Simulation summary

## beta-SrBr2, gap: G0W0
G₀W₀@r2SCAN results
calculated G0W0 direct quasiparticle gap: 7.11 eV